Simulation summary

[r²SCAN] HZO (space group Pc), N(O), O site, CN = 2 Hf + 1 Zr, ⟨d⟩ = 2.11 Å, M = 1 μB (q = +2) and 0 μB (q = +1), metastable geometry for q = +1 (remark: the host also self-traps holes; such barriers missed their lab check, and real ones can be far lower): Marcus capture barrier (hole capture at charge +1) = 0.01 eV
[LAK on r2SCAN geometries] amorphous In-Zn oxide (In:Zn = 1:5), O atom (bonded to 1 In and 3 Zn; 2.68 Å from the defect) at an O vacancy holding one H (charge -1; as H on metal; the missing O was bonded to 1 In and 3 Zn; nearest metals Zn at 1.6 Å, Zn at 1.9 Å, In at 2.1 Å, Zn at 2.5 Å and Zn at 3.1 Å) (remark: such values missed their lab check; a learned potential made the glass; it may ionize in a larger cell; metals trap two of the electrons, and in HSE06 such forms are almost never as stable as charge +1): quadrupole coupling C_Q of ¹⁷O = 1.90 MHz
[r²SCAN] rutile GeO2 (space group P42/mnm), Pt on Ge's site, net spin 1 μB at charge +1 and 0 μB at charge 0 (remark: such energies were too low in their lab check): vertical emission energy if radiative (electron capture at charge +1) = 1.86 eV, vertical photoionization energy (hole release from charge +1) = 0.65 eV
[r2SCAN+rVV10] amorphous SiO_x (x = 1.5) in a supercell of composition Si₄₄O₆₆, one He atom, static structure, most stable location in one simulation box, center-to-nearest-atom distance in undisturbed glass: 3.1 Å, shortest contact: He···O 3.11 Å (remark: the glass is a bond-switching model): harmonic wavenumber of the guest with the glass held still (highest mode) = 90 cm-1, harmonic wavenumber of the guest with the glass held still (2nd highest mode) = 80 cm-1, harmonic wavenumber of the guest with the glass held still (3rd highest mode) = 60 cm-1
[r²SCAN] silica (space group P4₁2₁2), tetragonal α-cristobalite, [110] tension, other five stress components relaxed (remark: the structure may change to another form before the highest stress; past the first instability in r2SCAN): transverse strain (perpendicular to the load and to [001], at 15% tensile strain) = 1.5 %, transverse strain (perpendicular to the load and to [001], at 15.3% tensile strain) = 1.5 %, transverse strain (perpendicular to the load and to [001], at 15.6% tensile strain) = 1.3 %, transverse strain (perpendicular to the load and to [001], at 16.2% tensile strain) = 1.0 %, transverse strain (perpendicular to the load and to [001], at 17.5% tensile strain) = 0.6 %, transverse strain (perpendicular to the load and to [001], at 20% tensile strain) = -0.1 %
[HISS] an S vacancy with added Cl near the interface of amorphous Al2O3 on monolayer MoS2, 1.5 Å into the monolayer MoS2 from interface 1 (remark: one site in one model; not checked against measurements): passivation reaction energy (negative if exothermic) exchanging atoms with Cl2 molecules (Fermi level at mid-gap of monolayer MoS2) = -2.39 eV, passivation reaction energy (negative if exothermic) from HCl, releasing 1/2 H2 (Fermi level at mid-gap of monolayer MoS2) = -1.37 eV
[HSE06] one Cl atom replacing one O atom in amorphous In-Ga-Zn oxide (In:Ga:Zn atomic ratio 3:2:1) (remark: a learned potential made the glass; not checked against measurements; some of the neutral vacancies are shallow in r2SCAN, and may ionise in a larger cell): standard deviation over sites of the Fermi level, counted upwards from the conduction band minimum, at which the ion takes two electrons and parts into a neutral O vacancy and a distant ion (charge +1) = 0.30 eV
[HISS + transition-state theory with r2SCAN prefactors] interstitial Cl in non-crystalline Ga-Zn oxide of metal ratio Ga:Zn = 2:1, site average (remark: a learned potential made the glass; not checked against measurements; a lower hop is often missed; one hop doesn't show how mobile it is): log10 of the lowest-barrier hop's rate per second (charge -1, Cl moves to another place, at 100 °C) = -6.2, log10 of the lowest-barrier hop's rate per second (charge -1, Cl moves to another place, at 250 °C) = -0.9, log10 of the lowest-barrier hop's rate per second (charge -1, Cl moves to another place, at 400 °C) = 2.1
[r2SCAN+rVV10] β-Si3N4(0001) with 6.0 NH2 and 6.0 NH per nm², band of the C-H stretch of CH3 bonded to N (one mode per cell) at the reacting site after the step N-Hf(NH2)(NEtMe)2* + NH3 → N-Hf(NH2)2(NEtMe)* + HNEtMe (earlier: Hf(NEtMe)4 binds at N-H and loses NEtMe as HNEtMe, then NH3 replaces the grafted group's NEtMe with NH2, releasing HNEtMe), 1.5 nm² cell (remark: not checked against measurements; the product may have lower forms): infrared intensity (per cell, field normal to the surface) = 53 km/mol
[DD-PBE0 on HSE06 geometries] m-zirconia, F(O)–Al(Zr), charge +1, spin 1/2, on the O site with 3 Zr at a mean 2.09 Å, about C1 symmetry, nucleus: O with 3 Zr at 2.05 to 2.17 Å, 2.74 Å from the atom with the most spin (remark: a lower, rearranged state exists): isotropic ¹⁷O hyperfine coupling a = -6.48 MHz, axial ¹⁷O hyperfine coupling b (A∥ = a + 2b) = -8.52 MHz, quadrupole coupling eQVzz/h of ¹⁷O = -0.54 MHz, net spin on the atom (in its Voronoi cell) = 0.049 electrons
[HSE06 ΔSCF on r2SCAN+rVV10 geometries] a-Al₂O₃ with F coverage of 7.2 nm⁻², surface O atom (bonded to 3 Al; 3.7 Å below the adsorbate-free surface's top heavy atom) beside intact adsorbed AlMe2(OiPr), surface coverage 0.90 nm⁻² (remark: its lab check passed, but had no case like this; one small patch, and a learned potential made the glass; the surface is metastable, as it has a lower form; a bond of the surface opens): core-level O 1s binding energy (from the vacuum level of the adsorbate-free surface, calibrated to one measured line) = 537.48 eV, core-level O 1s binding-energy shift (relative to the substrate's own line) = -0.23 eV
[HSE06 on r2SCAN geometries] a-In–Ga–Zn–O with cation ratio In:Ga:Zn = 10:1:1, In atom (bonded to 5 O at 2.06 to 2.29 Å), quenched, defect-free, sample ID 5 (remark: such values missed their lab check, which had only other elements; a learned potential made the glass): quadrupole coupling C_Q of ¹¹⁵In = 256 MHz
[HSE06+rVV10 on r2SCAN+rVV10 geometries] one Re atom on free-standing monolayer 1T-SnS2 with one S vacancy in the upper face, where it lands from above, in a periodic sheet of 47 atoms: highest filled level relative to the vacuum (on the atom's side) = -6.43 eV, lowest empty level relative to the vacuum (on the atom's side) = -5.23 eV
[PBEsol ΔSCF on r2SCAN geometries] h-boron nitride, Hᵢ–Si(B), at the measured lattice, charge 0, atom: N with 2 B at 1.43 Å and 1 Si at 1.68 Å, 1.7 Å from the defect (remark: such values missed their lab check): core-level N 1s binding-energy shift (relative to the perfect crystal) = -0.35 eV
[ωB97M-V/SMD//B3LYP-D4 with no outer waters] [Zn(C₅H₇NO₄)(H₂O)₃] (solvent: water), trigonal bipyramidal, singlet, ligand bound by 1 amine N and 1 carboxyl O; ligand, in any protonation state: L-glutamate: intrinsic atomic orbital charge on Zn = 1.56 e, intrinsic atomic orbital charge on the L-glutamate ligand = -1.64 e, mean intrinsic atomic orbital charge per water ligand = 0.03 e, intrinsic atomic orbital charge on the most positive H = 0.440 e
[r²SCAN] hafnium (space group P6₃/mmc), Bi(Hf): magnetic moment of Bi = 0 μB, relaxation volume = 1.5 Å³, shortest Bi-Hf distance = 3.16 Å
[r²SCAN] amorphous In-Zn-O with In:Zn = 2:1, O atom (bonded to 3 In and 1 Zn; 3.27 Å from the defect) at interstitial H (charge +1; as a hydroxyl; nearest metals In at 2.7 Å, In at 2.8 Å, Zn at 2.8 Å, In at 2.9 Å and In at 3.1 Å) (remark: such values missed their lab check; a learned potential made the glass): quadrupole coupling C_Q of ¹⁷O = -0.79 MHz, field-gradient asymmetry η = 0.18
[harmonic transition-state theory on rev-vdW-DF2] the reaction Ta(NH2)Cp(CO)2* → TaCp(NH)(CO)2* + H* on N-terminated ε-TaN(10-11) (remark: this method missed its lab check on barriers): log10 of the forward rate constant in s⁻¹ (200 °C) = 10.1, log10 of the forward rate constant in s⁻¹ (300 °C) = 10.5, log10 of the forward rate constant in s⁻¹ (400 °C) = 10.8, log10 of the backward rate constant in s⁻¹ (300 °C, per site at unit coverages) = -0.2
[HSE06-D3(BJ) on r2SCAN+rVV10 geometries] bilayer of α-In2Se3-type In2S3 (fourfold side down) on α-In2Se3-type In2S3 (fourfold side up) in AcBbA AbBcA stacking, strain: +4% biaxial, stacking order: bottom → top, anions: uppercase (remark: not checked against measurements; sensitive to the layer spacing, which this method didn't relax): energy relative to AcBbA BcCaB stacking = 161.13 meV per unit cell
[transition-state theory on PBEsol with r2SCAN+rVV10's prefactor] Mo/Mg(0001) (single adatom, B step, triangular microfacet) (remark: the same calculation in r2SCAN+rVV10 missed its lab check on barriers; the adatom is metastable, as it's lower once it enters or rearranges the surface; functionals disagree on its spin): rate per path of hopping along the step's foot (25 °C) = 3.1e+09 s⁻¹, rate per path of hopping along the step's foot (100 °C) = 1.1e+10 s⁻¹, rate per path of hopping along the step's foot (250 °C) = 4.4e+10 s⁻¹
[ωB97M-V/SMD//B3LYP-D4] aqueous cleavage of the Si-O bond of Si(CH₂Cl)(CH₃)₂-OSiH₃ (a cluster model of a silylated oxide or low-k film) by acid hydrolysis with H₃O⁺, direct mechanism with no adduct intermediate, 3 additional explicit waters, etchant concentration 1 mol/L (remark: this method missed its lab check; probably too high, as the hydronium must stay beside the bond): Gibbs energy barrier at 25 °C (largest rise from the reactants or any minimum reached first) = 96.9 kJ/mol, log10 of the Eyring rate per bond in s⁻¹ (25 °C, 1 mol/L of etchant) = -4.2, log10 of the second-order Eyring rate constant per bond in L mol⁻¹ s⁻¹ (25 °C, dilute limit) = -4.2
[r2SCAN+rVV10] short-circuited Mo(110)/Pca2_1-Hf₀.₅Zr₀.₅O₂(001)/Mo(110) heterostructure, 8 cation planes thick, ordered alloy, bcc Mo strained to fit the film, abrupt single-domain model, polarization counted from cubic fluorite, with Sr in place of all the outermost cations and 1 O removed for each outermost cation at its top interface, polarized away from the top interface (remark: not checked against measurements): shift of the top interface's electron barrier from the stoichiometric interface's = 0.66 eV
[r2SCAN+rVV10] S-covered TiN(100) at a coverage of 2.8 S atoms/nm², starting from the clean surface, reaction H2S(g) → S(surface) + H2(g), cell area 0.71 nm² (remark: not checked against measurements; a rebuilt layer, which a real surface needn't reach): mean reaction energy (from zero up to this coverage) = -0.75 eV
[LDA] antipolar orthorhombic (Pbca) ZrO2 with C on 1.56% of the anion sites and compensating vacancies on 1.56% of the O sites, stress-free, Zr32CO62 cell (remark: not checked against measurements): computed band gap (counting any defect levels) = 2.18 eV
[r2SCAN+rVV10] amorphous MgAl2O4, one triplet O2 molecule, at one cell's bottleneck, in a ring of 4 Al, 1 Mg and 5 O atoms, centred 1.93 Å from the nearest atom of the undisturbed glass, closest contact O to Al 2.22 Å (remark: not checked against measurements; a learned potential made the glass; bonds of the glass change; the search can miss sites where the gas takes an electron or reacts; for the intact gas, which may also react with the glass; the gas is partly an ion, which semilocal DFT favours; some of the gas's spin passes to the glass; one of the path's saddles is unconfirmed, so the barrier may be too low; a lower path may be missing): barrier to permeation (highest point of the easiest path through the glass, relative to the free gas) = 4.25 eV, barrier to diffusion (highest point of the easiest path through the glass, relative to the lowest site) = 3.09 eV, zero-point correction to the barrier to permeation = 0.05 eV
[r2SCAN + harmonic transition-state theory] zirconium nitride (space group Fm-3m), Pᵢ diffusion, ground state P on a N site with the N atom pushed out, 1 bar each of PH₃ and H₂, dilute limit, no compound formation (remark: not checked against measurements; the small cell strains the saddle, raising its energy): log10 of the permeability in atoms/(m s) (100 °C) = -92.5, log10 of the permeability in atoms/(m s) (400 °C) = -40.8, log10 of the permeability in atoms/(m s) (800 °C) = -16.7
[G0W0@ωB97X-D3(BJ)//ωB97X-D3(BJ)] gaseous ZnMe(Me-amd), name: (N,N'-dimethylacetamidinato)(methyl)zinc (remark: not checked against measurements): binding energy of occupied level 14 (counted from the highest, with levels of like energy grouped) = 16.5 eV, binding energy of occupied level 15 (counted from the highest, with levels of like energy grouped) = 16.5 eV, binding energy of occupied level 16 (counted from the highest, with levels of like energy grouped) = 17.3 eV, binding energy of occupied level 17 (counted from the highest, with levels of like energy grouped) = 21.1 eV, binding energy of occupied level 18 (counted from the highest, with levels of like energy grouped) = 21.2 eV, binding energy of occupied level 19 (counted from the highest, with levels of like energy grouped) = 22.9 eV
[r²SCAN] amorphous In-Ga-Zn oxide (In:Ga:Zn = 3:1:2), 14 non-hydroxyl O atoms (those within 4 Å of the defect) at interstitial H (charge +1; as a hydroxyl; nearest metals In at 2.4 Å, In at 2.4 Å, Ga at 2.4 Å, Zn at 2.6 Å and Zn at 3.2 Å) (remark: not checked against measurements; a learned potential made the glass; without the cell's charged background, about 0.2 eV higher per unit of positive charge): mean initial-state O 1s binding-energy shift (relative to the same atoms without the defect) = 0.16 eV
[LDA on r2SCAN+rVV10 geometries] shorted capacitor of tetragonal (P42/nmc) Hf0.5Zr0.5O2 (100) between O-ended IrO2(100) electrodes, 8 cation planes thick, ordered alloy, clamped to the polar phase's lattice, pseudocubic indices, fourfold axis in the plane along the polar phase's long axis, rutile IrO2 strained to fit the film, abrupt single-domain model (remark: the same calculation in HSE06 missed its lab check; an electrode reconstructed): electron barrier (mean of both interfaces) = 2.16 eV, hole barrier (mean of both interfaces) = 1.92 eV
[r2SCAN+rVV10] Rh2 cluster adsorbed on Si(111) with 1 ML H (H to top Si atom ratio of 1:1), minimum-energy geometry found, adsorbate–surface reaction allowed (remark: this method missed its lab check; an atom lies within the surface; the lowest form lies wholly beneath the top layer; it reacts with the surface, and a lower structure may well be missing): binding energy per atom against isolated adatoms (positive if bound) = 0.34 eV, energy per atom relative to the bulk metal = 0.82 eV
[r2SCAN ΔSCF on r2SCAN+rVV10 geometries] bare (111)-oriented platinum surface, N atom (in NH2; bonded to 2 H, and to 2 Pt of the surface) of the adsorbed product of the step NH3 → NH2* + H* (NH3 dissociates at a bond to H), surface coverage 0.94 nm⁻² (remark: the program warned about the relaxation's electronic state; the product may have lower forms): core-level N 1s binding energy (from the Fermi level, calibrated to one measured line) = 398.32 eV
[r2SCAN+rVV10] a single Zr adatom on Mo(211) (remark: this method missed its lab check on metal adatoms; the slab's magnetism may be an artefact): adsorption energy from the free atom (negative if bound) = -6.460 eV